Formula  Space group  Functional  cV(298 K) [J/(g K)]
CaBe(PO4)F  P21/c  r²SCAN  0.781